Task: estimate the PBE result for the Co2NiSi6(100) surface (No. 139) (5.7 Å slab).
Answer: mean NN distance 2.304 Å, slab thickness between the outermost nuclei 3.806 Å and shortest interatomic distance d_min 2.283 Å